Relaxed structures from a DFT study of these cases:
- an O vacancy with added H near the interface of Al2O3 on As-terminated In0.5Ga0.5As(001)
- an O vacancy near the interface of Al2O3 on As-terminated In0.5Ga0.5As(001)

They can include metastable forms and reference structures, such as a clean host or a free molecule. Learned potentials proposed many of the starting structures, and made any amorphous part.

A periodic cell (Al58As56Ga24H5In24O80, net moment 1 μB), relaxed in r2SCAN:
247
Lattice="11.849 0 0 0 11.7451 0 -0.5169 -0.4714 31.2563" pbc="T T T"
As 7.947 2.078 0.189
As 4.184 4.775 0.245
As 0.936 0.766 0.259
H 5.294 5.811 0.322
As 8.145 7.791 0.265
As 10.825 5.04 0.444
As 0.847 6.714 0.528
As 9.649 9.751 0.624
As 3.52 9.438 0.667
In 0.051 2.866 1.538
In 5.859 8.808 1.556
Ga 2.719 11.569 1.61
Ga 8.581 0.087 1.722
In 5.799 3.046 1.684
Ga 2.728 5.841 1.947
Ga 9.081 6.068 1.872
In 11.758 8.757 1.924
As 4.186 1.413 3.016
As 10.155 1.502 3.075
As 7.487 4.516 3.104
As 4.285 7.31 3.215
As 7.325 10.274 3.205
As 1.5 4.224 3.298
As 1.482 10.262 3.337
As 10.217 7.4 3.534
In 5.746 0.037 4.64
Ga 8.786 2.941 4.572
In 11.671 0.031 4.665
Ga 2.939 2.845 4.677
In 5.833 5.836 4.697
Ga 2.901 8.765 4.696
In -0.036 5.758 4.783
Ga 8.735 8.882 4.773
As 1.506 1.44 6.136
As 7.412 1.488 6.078
As 4.265 4.334 6.158
As 10.112 4.349 6.163
As 1.546 7.308 6.173
As 7.38 7.361 6.174
As 4.222 10.284 6.158
As 10.128 10.325 6.195
Ga 2.853 -0.011 7.62
Ga 8.766 0.054 7.603
In -0.074 2.927 7.619
In 5.865 2.913 7.641
Ga 2.901 5.837 7.602
Ga 8.775 5.89 7.601
In -0.086 8.805 7.602
In 5.818 8.84 7.662
As 4.232 1.46 9.091
As 10.156 1.473 9.076
As 1.511 4.428 9.083
As 7.427 4.436 9.092
As 4.227 7.315 9.079
As 10.142 7.355 9.073
As 1.499 10.278 9.088
As 7.437 10.331 9.096
Ga 2.881 2.961 10.534
Ga 8.826 2.979 10.515
In -0.112 5.891 10.546
Ga 2.862 8.783 10.524
In -0.096 0.01 10.554
In 5.848 0.036 10.586
In 5.812 5.88 10.582
Ga 8.809 8.861 10.555
As 1.483 1.536 11.989
As 7.457 1.57 12.002
As 10.192 4.378 12.024
As 1.44 7.395 12.015
As 7.426 7.379 11.997
As 4.271 10.219 11.965
As 4.22 4.402 12.066
As 10.191 10.309 12.066
Ga 2.889 0 13.29
Ga 2.76 5.882 13.438
Ga 8.8 5.885 13.394
Ga 8.855 0.148 13.451
In 5.872 8.829 13.543
In -0.064 2.963 13.588
In 5.904 3.005 13.563
In -0.072 8.861 13.608
As 4.263 1.357 14.773
As 10.093 7.286 14.931
As 4.104 7.351 14.865
As 7.539 10.413 14.869
As 1.574 10.486 14.921
As 7.46 4.588 15.009
As 10.193 1.516 15.095
As 1.495 4.472 15.07
Ga 3.004 2.835 16.245
Ga 2.958 8.988 16.313
Ga 8.928 8.976 16.342
In 5.778 -0.064 16.351
In 5.676 5.984 16.429
Ga 8.809 3.105 16.472
In -0.032 0.022 16.622
In -0.236 5.876 16.561
As 0.874 8.107 17.518
As 6.726 8.135 17.538
As 4.783 3.811 17.562
H 8.526 0.47 17.708
As 7.412 1.504 17.719
As 1.548 1.782 17.908
As 4.821 9.745 17.883
As 10.804 9.659 17.968
As 10.092 4.484 18.265
H 1.231 7.877 18.972
Al 3.128 3.977 19.22
Al -0.015 3.444 19.754
O 1.498 4.496 19.783
O 6.867 5.87 19.787
O 9.435 11.363 19.783
Al 8.628 5.663 19.95
Al 6.883 7.792 19.943
Al 1.522 0.822 20.212
O -0.088 1.671 20.167
Al 7.385 1.699 20.164
O 4.278 0.367 20.312
O 6.802 9.532 20.294
O 8.748 7.436 20.39
O 9.071 2.207 20.511
O 3.831 5.128 20.503
Al 5.414 10.789 20.528
Al 10.268 0.869 20.573
Al 4.37 2.044 20.601
Al 8.156 10.59 20.603
O 6.043 2.764 20.652
Al 5.467 5.672 20.847
O 6.933 0.126 20.862
Al 2.145 5.668 21.066
O 5.421 7.432 21.101
H 2.304 1.981 21.241
O 1.062 11.243 21.188
O 2.603 7.378 21.438
O 11.121 3.718 21.495
O 8.711 4.891 21.57
O 0.387 6.236 21.58
Al 9.761 8.155 21.695
Al 9.299 3.25 21.948
O 11.457 8.71 21.92
O 9.037 9.775 21.918
Al 4.093 8.219 22.017
O 4.597 9.974 21.978
O 10.396 0.576 22.351
O 4.293 2.623 22.391
Al 6.081 3.235 22.418
O 6.204 5.043 22.379
Al 1.042 7.676 22.409
Al 0.561 10.198 22.419
O 1.927 4.546 22.496
O 7.718 2.473 22.605
Al 0.128 4.824 22.566
Al 2.6 2.983 22.856
Al 7.859 5.797 22.902
O 9.2 7.063 23
O 1.856 9.236 23.078
Al 9.661 10.724 23.265
Al 11.265 1.715 23.408
O 1.106 2.237 23.477
O 10.012 2.93 23.625
Al 4.709 10.887 23.554
O 5.812 0.663 23.724
O 4.061 7.625 23.727
O 11.35 10.615 23.861
O 8.372 -0.095 23.999
Al 7.408 1.388 23.968
O 3.461 0.427 24.121
O 1.217 7.117 24.103
O 7.025 6.954 24.248
O 6.016 3.062 24.277
O 11.396 5.037 24.269
O 8.238 4.755 24.356
O 6.048 9.915 24.359
Al 4.58 1.833 24.462
O 3.166 3.168 24.644
Al 8.736 7.601 24.645
Al 2.526 8.424 24.579
O 8.979 9.328 24.559
Al 5.336 7.081 24.797
O 3.682 9.87 24.848
Al 9.885 4.228 24.858
Al 7.628 10.343 24.968
Al 6.612 4.526 25.08
O -0.313 1.329 25.167
Al 1.368 2.277 25.306
O 5.056 5.376 25.268
Al 0.784 5.888 25.32
Al -0.244 11.32 25.452
O 7.876 1.597 25.749
Al 2.941 11.344 25.67
Al 3.563 4.499 25.816
O 2.446 5.785 25.964
O 9.52 6.826 25.96
Al 5.231 9.751 25.982
O 1.274 10.656 25.967
O 2.371 1.2 26.298
O 4.897 1.865 26.272
O 0.895 3.634 26.269
O 5.26 7.991 26.323
O 2.169 8.335 26.338
O 9.807 3.382 26.396
O 10.169 -0.19 26.487
Al 9.559 1.546 26.496
O 7.016 10.166 26.601
Al 6.534 2.226 26.729
O 6.772 3.995 26.731
O 0.26 6.562 26.883
O 4.338 11.021 26.872
Al 10.57 7.388 27.231
O 11.099 9.097 27.284
Al 1.08 9.447 27.365
Al 3.441 1.936 27.544
O 3.456 3.749 27.461
Al 2.072 6.869 27.487
Al 1.026 3.577 28.018
Al 10.526 10.655 28.008
Al 5.144 7.514 28.056
Al 9.622 3.599 28.215
O 9.35 1.813 28.28
Al 6.703 4.735 28.338
O 3.768 6.426 28.264
Al 7.597 9.927 28.27
O 6.861 1.915 28.393
O 6.53 6.472 28.446
O 8.315 8.375 28.369
O 0.356 11.02 28.402
O 1.779 2.036 28.611
Al 4.682 11.125 28.638
O 11.26 3.982 28.697
O 1.718 8.34 28.684
O 8.41 4.787 28.765
O 1.612 5.161 28.764
O 10.277 6.648 28.84
O 4.641 9.061 28.779
O 8.972 10.997 28.759
O 4.393 1.24 28.909
Al 3.548 4.793 28.988
O 6.468 11.089 29.021
Al 8.383 6.772 29.089
O 2.886 10.942 29.138
Al 7.982 0.729 29.168
O 5.373 3.978 29.201
Al 1.469 0.365 29.333
Al -0.233 5.575 29.487
Al 3.001 9.19 29.584
Al 5.641 2.243 29.67
H 9.587 9.43 30.456

A periodic cell (Al58As56Ga24H5In24O80, net moment 1 μB), relaxed in r2SCAN:
247
Lattice="11.849 0 0 0 11.7451 0 -0.5169 -0.4714 31.2563" pbc="T T T"
As 0.933 0.76 0.247
As 7.957 2.059 0.165
As 4.207 4.787 0.26
H 5.315 5.827 0.337
As 8.139 7.788 0.264
As 10.838 5.06 0.461
As 0.863 6.732 0.539
As 9.642 9.745 0.636
As 3.516 9.442 0.671
In 0.05 2.865 1.527
In 5.853 8.813 1.561
Ga 2.714 11.577 1.609
Ga 8.575 0.089 1.714
In 5.809 3.051 1.675
Ga 9.075 6.082 1.879
In 11.754 8.763 1.935
Ga 2.734 5.851 1.952
As 4.176 1.43 3.016
As 10.143 1.514 3.072
As 7.482 4.525 3.107
As 4.274 7.327 3.228
As 7.31 10.288 3.208
As 1.488 4.234 3.296
As 1.472 10.279 3.343
As 10.204 7.414 3.546
In 5.723 0.048 4.641
Ga 8.774 2.953 4.575
In 11.653 0.048 4.666
Ga 2.921 2.861 4.681
In 5.821 5.847 4.697
Ga 2.882 8.782 4.705
In -0.052 5.764 4.784
Ga 8.714 8.899 4.778
As 1.474 1.466 6.146
As 7.382 1.51 6.079
As 4.236 4.362 6.162
As 10.084 4.371 6.173
As 1.516 7.329 6.177
As 7.351 7.383 6.183
As 4.192 10.308 6.171
As 10.097 10.352 6.2
Ga 2.816 0.015 7.629
Ga 8.729 0.081 7.607
In -0.113 2.947 7.635
In 5.831 2.939 7.638
Ga 2.869 5.864 7.61
Ga 8.739 5.913 7.608
In -0.121 8.828 7.6
In 5.783 8.86 7.673
As 4.185 1.506 9.094
As 10.099 1.505 9.095
As 1.473 4.46 9.091
As 7.377 4.465 9.102
As 4.178 7.35 9.1
As 10.098 7.391 9.076
As 1.45 10.309 9.096
As 7.389 10.368 9.105
Ga 8.756 3.007 10.538
In -0.155 5.927 10.54
Ga 2.806 8.822 10.544
In -0.149 0.041 10.561
In 5.797 0.086 10.585
Ga 2.832 2.997 10.552
In 5.755 5.902 10.594
Ga 8.762 8.899 10.556
As 1.425 1.569 12
As 7.369 1.616 12.047
As 10.148 4.413 12.013
As 1.372 7.434 12.034
As 7.37 7.42 11.988
As 4.196 10.299 11.969
As 4.161 4.437 12.1
As 10.131 10.351 12.079
Ga 2.817 0.053 13.338
Ga 8.757 5.922 13.365
Ga 8.785 0.184 13.464
Ga 2.689 5.916 13.458
In 5.818 8.909 13.499
In -0.131 2.99 13.586
In 5.798 3.029 13.643
In -0.132 8.913 13.631
As 4.006 7.49 14.808
As 4.098 1.423 14.892
As 10.008 7.343 14.922
As 7.464 10.452 14.884
As 7.427 4.648 14.979
As 1.483 10.555 14.981
As 10.122 1.556 15.104
As 1.391 4.508 15.092
In 5.608 6.111 16.27
In 5.711 -0.009 16.353
Ga 2.81 2.909 16.408
Ga 2.865 9.037 16.354
Ga 8.833 8.994 16.366
Ga 8.762 3.174 16.469
In 11.525 5.935 16.535
In -0.204 0.019 16.674
As 4.77 3.99 17.399
As 0.797 8.127 17.542
As 6.669 8.141 17.562
H 8.426 0.548 17.677
As 7.321 1.594 17.69
As 4.798 9.778 17.912
As 10.698 9.643 18.003
As 1.267 1.628 18.236
As 10.12 4.484 18.256
H 1.141 7.865 18.992
Al 3.289 4.119 19.168
H 3.772 2.586 19.425
Al 0.131 3.427 19.65
O 1.619 4.524 19.707
O 9.311 11.377 19.716
O 6.918 5.81 19.807
Al 8.686 5.624 19.952
Al 6.897 7.728 19.957
Al 7.324 1.674 20.132
O 6.778 9.457 20.323
O 4.048 0.256 20.378
Al 2.171 0.51 20.353
Al 10.294 0.862 20.393
O 9.03 2.183 20.422
O 8.768 7.4 20.378
Al 5.333 10.681 20.462
O 3.915 5.01 20.613
Al 8.088 10.574 20.579
O 5.967 2.681 20.714
O 6.791 0.081 20.753
Al 4.271 1.983 20.857
Al 5.54 5.601 20.89
Al 2.186 5.573 21.118
O 5.44 7.356 21.119
O 1.106 11.182 21.151
O 2.459 1.984 21.292
O 11.273 3.499 21.387
O 2.621 7.291 21.449
O 8.84 4.838 21.566
O 0.4 6.128 21.598
Al 9.767 8.14 21.676
Al 9.345 3.149 21.885
O 11.475 8.656 21.912
O 9.055 9.772 21.854
Al 4.106 8.145 22.031
O 4.586 9.913 21.971
O 10.425 0.598 22.222
O 6.312 4.984 22.397
Al 1.043 7.593 22.413
Al 0.598 10.143 22.39
Al 6.153 3.187 22.465
O 1.95 4.462 22.536
Al 0.157 4.679 22.546
O 7.773 2.399 22.573
O 4.408 2.609 22.603
Al 2.577 2.85 22.842
Al 7.952 5.733 22.901
O 9.213 7.049 22.984
O 1.879 9.174 23.057
Al 9.688 10.732 23.183
Al 11.263 1.642 23.408
O 10.08 2.935 23.548
O 1.086 2.153 23.578
Al 4.749 10.839 23.557
O 5.86 0.612 23.734
O 4.087 7.569 23.738
O 11.378 10.659 23.792
O 8.415 -0.114 23.955
Al 7.445 1.372 23.988
O 3.499 0.389 24.114
O 1.238 7.085 24.113
O 6.164 3.002 24.337
O -0.4 4.981 24.252
O 7.062 6.879 24.286
O 6.092 9.865 24.343
Al 4.619 1.815 24.436
O 8.313 4.717 24.352
O 9.017 9.304 24.506
Al 8.762 7.58 24.639
Al 2.548 8.382 24.576
O 3.141 3.112 24.697
Al 9.945 4.18 24.839
Al 5.365 7.029 24.809
O 3.714 9.826 24.833
Al 7.677 10.324 24.945
Al 6.687 4.528 25.091
O 11.369 1.299 25.213
Al 1.438 2.28 25.344
O 5.087 5.315 25.252
Al 0.818 5.841 25.314
Al -0.259 11.268 25.44
O 7.959 1.545 25.745
Al 2.965 11.301 25.655
Al 3.594 4.455 25.823
O 9.561 6.815 25.948
O 1.277 10.615 25.927
O 2.477 5.742 25.966
Al 5.276 9.709 25.972
O 2.383 1.14 26.318
O 4.936 1.836 26.26
O 0.892 3.591 26.313
O 5.29 7.95 26.328
O 2.199 8.304 26.336
Al 9.688 1.49 26.432
O 9.844 3.364 26.379
O 10.164 -0.318 26.488
O 7.061 10.13 26.578
Al 6.594 2.205 26.684
O 6.824 3.98 26.737
O 0.294 6.513 26.88
O 4.366 10.972 26.857
Al 10.61 7.34 27.23
O 11.142 9.038 27.305
Al 1.11 9.413 27.359
Al 3.482 1.898 27.536
O 3.489 3.711 27.469
Al 2.098 6.832 27.487
Al 10.556 10.592 28.018
Al 1.041 3.538 28.056
Al 5.172 7.477 28.065
O 9.423 1.758 28.235
Al 9.649 3.554 28.184
O 3.794 6.387 28.265
Al 7.63 9.9 28.258
O 6.915 1.89 28.358
Al 6.736 4.691 28.351
O 8.331 8.34 28.366
O 0.389 10.983 28.39
O 6.557 6.43 28.458
O 1.815 2.002 28.625
Al 4.713 11.086 28.624
O 11.272 3.941 28.723
O 1.751 8.306 28.68
O 8.444 4.742 28.772
O 1.634 5.119 28.788
O 10.296 6.612 28.839
O 4.667 9.024 28.787
O 9.009 10.952 28.78
O 4.434 1.198 28.894
Al 3.572 4.756 28.994
O 6.497 11.059 28.995
Al 8.05 0.714 29.126
Al 8.405 6.739 29.086
O 2.915 10.912 29.129
O 5.402 3.932 29.21
Al 1.496 0.331 29.326
Al -0.233 5.535 29.513
Al 5.693 2.192 29.637
Al 3.026 9.162 29.582
H 9.58 9.432 30.47

A periodic cell (Al58As56Ga24H5In24O80, charge +2, net moment 1 μB), relaxed in r2SCAN:
247
Lattice="11.849 0 0 0 11.7451 0 -0.5169 -0.4714 31.2563" pbc="T T T"
As 7.94 2.043 0.224
As 4.139 4.713 0.223
As 0.916 0.73 0.25
As 8.162 7.735 0.266
As 10.702 4.914 0.418
H 5.235 5.759 0.364
As 0.72 6.579 0.489
As 9.618 9.722 0.622
As 3.998 9.942 0.64
In -0.019 2.81 1.554
Ga 8.558 0.037 1.746
In 5.773 2.998 1.682
In 5.996 8.666 1.688
Ga 2.643 11.69 1.742
Ga 2.623 5.729 1.891
Ga 9.06 5.987 1.894
In 11.7 8.666 1.888
As 4.173 1.42 3.084
As 10.115 1.446 3.093
As 7.436 4.474 3.103
As 4.157 7.278 3.124
As 1.437 4.16 3.311
As 1.449 10.169 3.284
As 7.345 10.242 3.277
As 10.184 7.347 3.539
In 11.647 -0.04 4.648
Ga 8.739 2.895 4.585
In 5.775 5.825 4.648
In 5.708 -0.019 4.68
Ga 2.895 2.828 4.718
Ga 2.855 8.726 4.703
In 11.767 5.707 4.797
Ga 8.737 8.829 4.819
As 1.474 1.367 6.125
As 7.378 1.44 6.086
As 4.232 4.328 6.147
As 10.067 4.292 6.165
As 1.509 7.256 6.168
As 7.332 7.307 6.159
As 4.177 10.221 6.163
As 10.127 10.272 6.214
Ga 2.809 -0.074 7.635
Ga 8.736 -0.003 7.606
In -0.121 2.845 7.605
In 5.822 2.875 7.635
Ga 2.858 5.792 7.612
Ga 8.717 5.822 7.6
In -0.113 8.739 7.628
In 5.777 8.776 7.665
As 4.197 1.407 9.082
As 10.114 1.412 9.078
As 1.469 4.347 9.054
As 7.38 4.374 9.101
As 4.189 7.256 9.079
As 10.093 7.284 9.066
As 1.467 10.211 9.107
As 7.399 10.268 9.08
Ga 2.836 2.898 10.529
Ga 8.776 2.905 10.52
In -0.168 5.785 10.519
Ga 2.826 8.705 10.538
Ga 8.755 8.791 10.546
In -0.144 -0.058 10.552
In 5.816 -0.029 10.578
In 5.76 5.818 10.588
As 1.44 1.466 11.976
As 7.42 1.493 12.014
As 10.136 4.302 12.028
As 1.41 7.256 11.982
As 7.373 7.313 11.998
As 4.243 10.148 11.957
As 10.135 10.237 12.047
As 4.174 4.335 12.069
Ga 2.849 -0.076 13.268
Ga 8.733 5.805 13.39
Ga 8.813 0.062 13.464
Ga 2.72 5.788 13.472
In -0.137 8.715 13.509
In -0.112 2.88 13.571
In 5.856 2.934 13.554
In 5.819 8.752 13.554
As 4.184 1.321 14.757
As 1.508 10.309 14.792
As 10.025 7.221 14.901
As 4.056 7.275 14.904
As 7.481 10.343 14.883
As 7.396 4.522 15.024
As 10.175 1.436 15.112
As 1.424 4.359 15.107
In 5.702 -0.104 16.319
Ga 2.886 2.708 16.327
Ga 2.882 8.938 16.323
Ga 8.854 8.879 16.338
Ga 8.762 3.031 16.441
In -0.051 -0.173 16.516
In 5.581 5.868 16.477
In 11.575 5.853 16.506
As 0.813 8.046 17.531
As 6.663 8.052 17.542
As 4.663 3.696 17.632
H 8.444 0.421 17.706
As 2.207 0.661 17.656
As 7.346 1.472 17.696
As 10.727 9.573 17.942
As 4.801 9.729 17.921
As 10.049 4.511 18.245
H 1.152 7.781 18.984
Al 3.105 3.878 19.383
O 9.499 -0.28 19.736
Al 1.301 0.808 19.812
O 1.452 4.495 19.785
O 6.897 5.829 19.816
O -0.129 1.847 19.888
Al -0.151 3.658 19.857
Al 6.941 7.743 19.924
Al 8.659 5.642 19.972
Al 7.361 1.711 20.119
O 6.943 9.477 20.293
O 8.797 7.413 20.38
Al 10.262 1.021 20.497
O 9.023 2.3 20.516
O 3.817 5.159 20.528
Al 5.561 10.639 20.505
Al 8.259 10.61 20.528
O 4.323 0.285 20.576
Al 4.271 2.079 20.703
O 5.984 2.682 20.714
H 3.457 -0.124 20.752
O 6.957 0.093 20.765
Al 5.475 5.674 20.853
Al 2.133 5.753 21.021
O 1.198 -0.295 21.141
O 5.452 7.432 21.09
O 2.607 7.445 21.4
O 11.15 3.735 21.595
O 8.744 4.906 21.612
O 0.361 6.308 21.558
Al 9.826 8.184 21.649
O -0.324 8.816 21.821
O 9.122 9.826 21.865
Al 9.273 3.258 22.025
Al 4.124 8.209 22.008
O 4.664 9.949 21.971
O 10.509 0.708 22.25
Al 0.631 10.318 22.328
O 6.216 5.039 22.386
Al 1.06 7.771 22.371
O 4.275 2.635 22.496
Al 6.098 3.237 22.451
O 1.965 4.752 22.539
O 7.732 2.491 22.644
Al 0.145 4.93 22.611
Al 7.887 5.836 22.916
Al 2.695 3.264 22.985
O 9.259 7.107 22.978
O 1.903 9.331 23.026
Al 9.714 10.768 23.225
Al 11.381 1.833 23.325
O 1.225 2.393 23.365
Al 4.755 10.898 23.553
O 5.845 0.681 23.716
O 10.043 2.948 23.678
O 4.071 7.639 23.72
O 11.4 10.673 23.78
O 8.432 -0.044 23.968
Al 7.431 1.41 24.002
O 3.496 0.436 24.126
O 1.198 7.234 24.083
O 7.062 7.016 24.201
O 6.04 3.076 24.306
O 11.411 5.102 24.305
O 6.1 9.94 24.345
O 8.26 4.792 24.384
Al 4.603 1.844 24.47
O 9.039 9.383 24.52
Al 8.782 7.657 24.61
Al 2.543 8.495 24.566
O 3.212 3.245 24.718
Al 5.376 7.121 24.778
O 3.735 9.889 24.843
Al 9.911 4.25 24.899
Al 7.682 10.384 24.938
O -0.099 1.328 25.008
Al 6.638 4.536 25.108
Al 1.447 2.296 25.277
O 5.097 5.422 25.286
Al 0.779 6.019 25.313
Al -0.167 -0.37 25.377
Al 2.984 -0.386 25.678
O 7.864 1.584 25.79
Al 3.599 4.574 25.875
O 2.433 5.822 25.948
O 9.544 6.886 25.939
O 1.313 10.659 25.938
Al 5.291 9.777 25.976
O 2.42 1.212 26.303
O 4.912 1.865 26.282
O 0.916 3.601 26.279
O 5.31 8.021 26.314
O 2.204 8.361 26.343
O 9.819 3.388 26.435
O 10.276 -0.059 26.458
Al 9.506 1.586 26.572
O 7.078 10.195 26.575
Al 6.53 2.234 26.767
O 6.78 3.999 26.755
O 0.262 6.632 26.901
O 4.38 11.019 26.882
Al 10.553 7.465 27.234
O 11.117 9.162 27.265
Al 1.102 9.475 27.355
O 3.49 3.775 27.483
Al 2.098 6.887 27.488
Al 3.465 1.955 27.556
Al 1.056 3.583 28.012
Al 5.179 7.528 28.04
Al 10.585 10.737 27.973
O 3.803 6.438 28.244
Al 7.655 9.94 28.24
O 9.354 1.845 28.346
Al 9.655 3.625 28.276
O 8.364 8.382 28.341
O 6.871 1.928 28.428
Al 6.725 4.752 28.355
O 6.559 6.49 28.436
O 0.416 11.049 28.391
O 1.82 2.056 28.63
Al 4.721 11.14 28.646
O 11.303 4.019 28.708
O 1.639 5.217 28.717
O 1.734 8.354 28.703
O 9.015 11.031 28.71
O 8.433 4.822 28.767
O 10.297 6.679 28.828
O 4.662 9.055 28.792
O 4.419 1.249 28.919
Al 3.587 4.813 28.999
O 6.512 11.082 29.009
Al 8.405 6.781 29.074
Al 7.983 0.725 29.198
O 5.398 4.005 29.23
O 2.923 10.949 29.157
Al 1.51 0.386 29.348
Al -0.151 5.649 29.381
Al 3.028 9.196 29.564
Al 5.649 2.264 29.703
H 9.525 9.425 30.446

A periodic cell (Al58As56Ga24H5In24O80, charge +2, net moment 1 μB), relaxed in r2SCAN:
247
Lattice="11.849 0 0 0 11.7451 0 -0.5169 -0.4714 31.2563" pbc="T T T"
As 0.894 0.715 0.24
As 7.953 2.068 0.227
As 4.136 4.696 0.22
As 8.154 7.724 0.261
As 10.683 4.88 0.409
H 5.234 5.737 0.381
As 0.7 6.549 0.503
As 9.611 9.71 0.619
As 3.981 9.919 0.641
In 11.813 2.785 1.559
Ga 8.554 0.027 1.741
In 5.759 2.968 1.686
In 5.98 8.645 1.69
Ga 2.62 11.665 1.734
Ga 2.613 5.7 1.892
Ga 9.044 5.955 1.885
In 11.681 8.639 1.896
As 4.156 1.387 3.076
As 10.105 1.419 3.099
As 7.421 4.446 3.101
As 4.146 7.247 3.122
As 1.428 4.129 3.308
As 1.434 10.14 3.281
As 7.338 10.221 3.267
As 10.164 7.311 3.534
Ga 8.723 2.863 4.586
In 5.692 -0.054 4.674
Ga 2.88 2.79 4.717
In 5.756 5.789 4.65
Ga 2.84 8.692 4.699
In 11.631 11.667 4.652
In 11.751 5.673 4.793
Ga 8.719 8.793 4.815
As 1.462 1.325 6.122
As 7.363 1.401 6.08
As 4.218 4.285 6.145
As 10.055 4.254 6.16
As 1.495 7.218 6.162
As 7.317 7.269 6.154
As 4.165 10.181 6.155
As 10.112 10.228 6.211
Ga 8.719 -0.048 7.602
In 5.806 2.828 7.635
In 11.713 2.802 7.6
Ga 2.84 5.748 7.607
Ga 8.702 5.779 7.596
In 11.719 8.694 7.629
Ga 2.795 11.623 7.631
In 5.759 8.732 7.662
As 1.453 4.3 9.048
As 4.184 1.352 9.075
As 10.102 1.363 9.066
As 7.368 4.327 9.094
As 4.173 7.207 9.071
As 10.078 7.233 9.062
As 1.455 10.161 9.103
As 7.382 10.219 9.073
In -0.159 -0.107 10.546
Ga 2.819 2.84 10.518
Ga 8.763 2.852 10.51
In 11.663 5.731 10.518
Ga 2.81 8.648 10.537
Ga 8.735 8.737 10.541
In 5.796 -0.088 10.579
In 5.742 5.766 10.58
As 1.425 1.414 11.97
As 7.409 1.437 11.999
As 10.122 4.238 12.024
As 4.163 4.268 12.049
As 1.4 7.19 11.978
As 7.356 7.254 11.992
As 4.226 10.086 11.957
As 10.117 10.183 12.029
Ga 2.832 -0.133 13.265
Ga 8.712 5.737 13.382
Ga 8.796 0.002 13.453
In 5.843 2.872 13.538
Ga 2.708 5.703 13.462
In -0.154 8.661 13.487
In -0.126 2.82 13.578
In 5.798 8.682 13.559
As 4.187 1.257 14.745
As 1.473 10.256 14.774
As 4.039 7.179 14.889
As 10.009 7.16 14.869
As 7.464 10.289 14.869
As 7.379 4.447 15.025
As 10.156 1.368 15.109
As 1.427 4.275 15.117
In 5.675 -0.185 16.326
Ga 2.858 2.569 16.347
Ga 8.826 8.805 16.308
Ga 2.886 8.892 16.269
Ga 8.735 2.945 16.445
In -0.08 -0.236 16.532
In 5.572 5.792 16.487
In 11.569 5.804 16.471
As 0.797 7.998 17.493
As 6.628 8.005 17.506
As 2.192 0.523 17.643
As 4.65 3.592 17.638
H 8.448 0.337 17.746
As 7.34 1.38 17.737
As 10.686 9.492 17.918
As 4.727 9.643 17.866
As 10.041 4.5 18.234
H 1.129 7.71 18.946
Al 3.118 3.916 19.369
O 9.607 -0.277 19.83
O 0.036 1.926 19.823
Al -0.11 3.725 19.839
O 1.484 4.573 19.762
O 6.893 5.86 19.79
Al 1.649 1.051 19.878
Al 8.644 5.657 19.936
Al 6.93 7.82 19.894
Al 7.387 1.734 20.162
O 6.934 9.581 20.234
O 4.421 0.338 20.393
Al 10.357 1.136 20.379
O 8.785 7.43 20.367
O 9.067 2.352 20.479
O 3.843 5.18 20.51
Al 8.305 10.653 20.576
Al 5.567 10.797 20.583
Al 4.34 2.006 20.671
O 6.024 2.757 20.7
Al 5.498 5.704 20.838
O 7.073 0.152 20.922
Al 2.17 5.808 20.996
O 5.485 7.467 21.093
O 1.058 -0.115 21.302
O 2.641 7.498 21.403
O 0.389 6.355 21.542
H 0.273 0.468 21.62
O 11.187 3.804 21.589
O 8.747 4.931 21.589
Al 9.828 8.146 21.626
O -0.333 8.817 21.849
O 9.102 9.767 21.915
Al 9.312 3.291 22.002
Al 4.171 8.262 22.003
O 4.705 9.991 22.01
O 10.803 0.971 22.107
Al 6.12 3.264 22.436
O 6.224 5.072 22.38
Al 1.095 7.787 22.373
Al 0.563 10.287 22.407
O 4.302 2.662 22.467
O 2.013 4.819 22.521
O 7.766 2.5 22.63
Al 0.189 4.983 22.605
Al 7.876 5.848 22.884
Al 2.753 3.334 22.972
O 9.251 7.12 22.997
O 1.881 9.37 23.042
Al 11.422 2.012 23.343
O 1.269 2.509 23.386
Al 9.6 10.466 23.42
Al 4.749 10.938 23.565
O 5.868 0.699 23.736
O 10.034 3.034 23.688
O 4.073 7.683 23.72
O 11.303 10.71 23.787
O 8.446 -0.103 23.989
Al 7.473 1.39 23.967
O 3.507 0.484 24.138
O 1.221 7.253 24.084
O 7.038 7.027 24.209
O 6.053 3.112 24.288
O 11.438 5.143 24.297
O 8.257 4.845 24.377
O 6.067 9.964 24.396
Al 4.63 1.882 24.466
Al 2.55 8.521 24.574
O 3.252 3.295 24.717
Al 8.737 7.574 24.654
O 8.948 9.317 24.659
Al 5.359 7.148 24.789
Al 9.911 4.339 24.916
O 3.707 9.931 24.854
O -0.068 1.403 24.99
Al 7.614 10.409 25.03
Al 6.639 4.565 25.098
Al 1.49 2.369 25.272
O 5.104 5.45 25.298
Al 0.81 6.027 25.322
Al -0.175 -0.281 25.365
Al 2.968 -0.336 25.678
O 7.88 1.598 25.764
Al 3.616 4.609 25.892
O 1.289 10.706 25.907
O 2.468 5.874 25.958
O 9.561 6.816 25.955
Al 5.231 9.799 26.012
O 2.419 1.263 26.306
O 4.922 1.898 26.281
O 0.947 3.676 26.27
O 5.278 8.042 26.324
O 2.196 8.404 26.345
O 10.278 -0.007 26.449
O 9.823 3.435 26.436
Al 9.506 1.639 26.571
O 7.014 10.223 26.646
Al 6.546 2.256 26.75
O 6.798 4.02 26.744
O 0.278 6.659 26.896
O 4.341 11.06 26.904
Al 10.564 7.469 27.237
O 11.098 9.181 27.245
Al 1.087 9.511 27.34
O 3.492 3.804 27.495
Al 2.102 6.926 27.5
Al 3.476 1.983 27.563
Al 1.071 3.62 28.011
Al 10.575 10.761 27.958
Al 5.177 7.554 28.052
O 9.358 1.883 28.344
Al 9.664 3.662 28.286
Al 6.732 4.781 28.341
O 3.801 6.471 28.268
O 8.365 8.404 28.344
Al 7.635 9.958 28.294
O 6.875 1.939 28.412
O 6.561 6.518 28.421
O 0.412 11.072 28.368
O 1.815 2.083 28.629
O 11.316 4.048 28.702
O 1.644 5.253 28.723
O 1.722 8.391 28.697
O 9.007 11.06 28.698
Al 4.714 11.176 28.668
O 8.437 4.856 28.762
O 10.31 6.702 28.834
O 4.655 9.087 28.787
O 4.423 1.282 28.928
Al 3.595 4.84 29.015
Al 8.41 6.803 29.082
O 6.5 11.106 29.063
Al 7.988 0.757 29.206
O 5.413 4.033 29.225
O 2.917 10.982 29.178
Al 1.498 0.411 29.349
Al -0.138 5.671 29.393
Al 3.018 9.225 29.565
Al 5.664 2.294 29.701
H 9.532 9.409 30.446
